Computed values

Formula & Space group & Case & Theory & Remark & Result \\
\hline
ZrSi2(001) surface & Cmcm & C49 structure, axes c < a < b, 18.3 Å slab, relaxed in the 1×1 cell, cut between atomic planes 1.83 Å apart, with Zr and Si outermost on both sides, for the outermost Si atom & r2SCAN & - & outward displacement from the ideal bulk position 0.13 Å; lateral atomic relaxation from the bulk-truncated position 0.27 Å; Bader effective charge Q -0.70 e; closest Si–Si separation 2.35 Å \\
AlN & - & Y_Al-V_Al complex, Q = -2, S = 1/2, point group ~Cs & HSE06 & - & total spin population on the Al atoms 0.00 electrons; total spin population on the N atoms 1.00 electrons; total spin population on the Y atoms 0.00 electrons \\
the gas-phase ligand exchange VOCl3 + SiH3N(CH3)2 → VO(N(CH3)2)Cl2 + SiH3Cl & - & - & ωB97M-V//ωB97X-D3(BJ) & - & Eckart tunneling correction factor for the highest transition state at 100 °C 1; Eckart tunneling correction factor for the highest transition state at 200 °C 1; Eckart tunneling correction factor for the highest transition state at 300 °C 1; Eckart tunneling correction factor for the highest transition state at 400 °C 1 \\
β-Ga2O3 (010) surface without adsorbates & - & C atom (in C2H5Zn; bonded to 2 H, C and Zn) of reacted ZnEt2 (split into C2H5Zn (on Ga and O) and C2H5 (on Ga)), adsorbed at an areal density of 0.73/nm² & r2SCAN ΔSCF on r2SCAN+rVV10 geometries & not checked against measurements; the surface is metastable, as it has a lower form; other products may be lower & C 1s CLS relative to C bonded to 2 H, C and Zn in gas-phase DEZ 1.26 eV; initial-state component of the C 1s BE shift referenced to C with 2 H, C and Zn neighbors in gaseous Zn(C2H5)2 2.70 eV; final-state (screening) part of the C 1s shift (relative to C bonded to 2 H, C and Zn in gaseous ZnEt2) -1.44 eV \\
alpha-Al2O3 & R-3c & C on O's site next to F on O's site, in its lowest form at each charge & r2SCAN & the pair may not be bound; the spin is unsure; its two charges lie on unlike sites or axes; not checked against measurements & charge-state transition level (+/2+) referenced to the VBM 1.64 eV; ∂(ε(+2/+1) − E_VBM)/∂P -8 meV/GPa; rate of change with pressure of EC − ET for the (+2/+1) level 58 meV/GPa \\
rutile GeO2 & P4_2/mnm & Mo_Ge center, total magnetization (μB): 0 for q = +2, 1 for q = +1 & HISS & - & generalized coordinate change ΔQ, charge states +2/+1 2.45 amu^½ Å; maximum atomic displacement between charge states +2 and +1 0.12 Å \\
bare (-111) surface of the monoclinic polymorph of ZrO2 & - & ordered monolayer of the carboxylic acid C7HF5O2 (R-COOH → RCOO* + H*, R = pentafluorophenyl, H* on a surface anion), 2.25 molecules/nm², 1 per cell & rev-vdW-DF2 & this kind of calculation missed its lab check & d_SAM (top uncoated-surface atom to top adsorbate atom, excl. H) 5.1 Å \\
an extra Ir atom in organosilicate glass (SiCOH) with one methyl group to three Si & - & Fermi level at mid-gap & PBEsol on r2SCAN geometries & not checked against measurements; the glass is a bond-switching model & thermodynamically stable charge state 0.00 e \\
a single Ru adatom at a B step (with a triangular microfacet) of Re(0001) & - & - & RPBE & the same calculation in r2SCAN+rVV10 missed its lab check on barriers & terrace migration energy for hopping, upper terrace 0.464 eV; diffusion barrier for hopping along the lower step edge 0.486 eV; interlayer hopping barrier Ea, upper step edge → lower terrace 0.653 eV; additional step-edge barrier for hopping down, taken as descent saddle energy minus terrace saddle energy 0.270 eV; exchange barrier for interlayer transport down the step, measured from the upper-edge site 0.729 eV; additional step-edge barrier for exchange descent, taken as descent saddle energy minus terrace saddle energy 0.346 eV \\
ZnTe & - & P_Zn center, defects of charge +1, ignoring scattering from mobile carriers & r2SCAN + T-matrix and Boltzmann transport & this method missed its lab check on dopants that give free carriers; the defect's scattering is probably a little low & number density of defects degrading the 300 K lattice thermal conductivity by 10% 2.1e+18 cm⁻³; number density of defects degrading the 300 K lattice thermal conductivity by 50% 5.3e+19 cm⁻³ \\
SiIN(CH3)2* dissociation into N(CH3)2* and SiI* on the Si/Ti-terminated Ti5Si3(0001) surface & - & - & harmonic transition-state theory on optB88-vdW//rev-vdW-DF2 & the same calculation in rev-vdW-DF2 missed its lab check on barriers; the program warned about an electronic state & lg(k_fwd/s⁻¹) at 200 °C 2.2; lg(k_fwd/s⁻¹) at 300 °C 4.3; lg(k_fwd/s⁻¹) at 400 °C 5.7; log10 of the backward rate constant in site⁻¹ s⁻¹ at 300 °C and unit coverages 5.5 \\
diamond (Fd-3m structure) in which arsenic substitutes for 3.12% of the carbon atoms (5.5×10²¹ impurities per cubic centimeter) & - & periodic dopants in the neutral charge state, lattice vectors of the r2SCAN-relaxed undoped host, spin-orbit effects omitted & HSE06 on r2SCAN geometries & this method missed its lab check & calculated change in Eg with doping (host-like valence edge to host-like conduction edge) -0.477 eV \\
Ru(Me-amd)2(CO)2 adsorbed on Al-terminated RuAl(100) precovered with 4.3 C2H5 per nm² & - & 1.61 nm² cell, Me-amd: N,N'-dimethylacetamidinate & rev-vdW-DF2 & - & net adsorbate charge (Bader partitioning of the electron density) -0.09 e; change in surface work function after adsorption -1.02 eV; highest-frequency harmonic mode of the adsorbate 3054 cm⁻¹ \\
step H2* + F* → HF* + H* on Rh(111) with a preadsorbed F coverage of 11.9 nm⁻² & - & in-plane cell area 1.01 nm² & harmonic transition-state theory on rev-vdW-DF2 & this method missed its lab check on clean surfaces' barriers; an adsorbed state may be short-lived & log10 of the backward rate constant in site⁻¹ s⁻¹ at 300 °C and unit coverages -3.0 \\
β-Si3N4(0001) with a mixed termination of 6.0 NH2 nm⁻² and 6.0 NH nm⁻² & - & etch step (*N)2(*NH)Si(CH3) + HCl(g) → (*N)2(*NH)SiCl + CH4(g) (HCl replacing CH3), simulation cell of 1.50 nm² & r2SCAN+rVV10 & not checked against measurements & net energy change from isolated reactants to isolated products -1.30 eV; relative energy of the adsorbed product state (separated reactants = 0) -1.43 eV; E_des of the gaseous product 0.14 eV \\
zircon-type HfSiO4 & - & Fe_Hf center, charge -1, spin 5/2, about D2d symmetry, nucleus: Si with 4 O at 1.62 to 1.63 Å, 3.56 Å from the atom with the most spin, mean of 4 alike & PBEsol on HSE06 geometries & the isotropic part lacks core polarization & A_iso(²⁹Si) -3.17 MHz; anisotropic ²⁹Si hyperfine constant b (A∥ = a + 2b) -0.59 MHz \\